Calculations on rhombohedral RbAuF₆ (R-3) with BEEF-vdW yield a bulk elastic modulus of 18 GPa.
With MACE-MPA-0+D3(BJ) (machine-learned potential), we obtain for ScHOSe (P21/m) a bulk elastic modulus of 76 GPa.
Calculations on rhombohedral Y₂TeH₄ (R-3m) with HSE yield a bulk elastic modulus of 78 GPa.
With PET-OMAD-S (machine-learned potential), we obtain for cubic Na₄Ca₄AsP₃ (P-43m) a bulk elastic modulus of 38 GPa.
With SevenNet-0 (machine-learned potential), we obtain for rhombohedral Al₅As₄Sb (R3m) a bulk elastic modulus of 62 GPa.
With PET-MAD-S 1.6 (machine-learned potential), we obtain for tetragonal ScTi₂Al₄ (I4/mmm) a bulk elastic modulus of 91 GPa.
With DFT-LDA, we obtain for rhombohedral CdPbTe₂ (R-3m) a bulk elastic modulus of 55 GPa.
Calculations on SrThF6 (Fm-3m) with HISS yield a bulk elastic modulus of 47 GPa.